DFT results

Ba₂ZnSi₂SO₆ (space group P1), close dopant pair
functional: r²SCAN+SOC
computed widest gap near the Fermi level: 3.989 eV
computed gap between filled and empty levels: 3.989 eV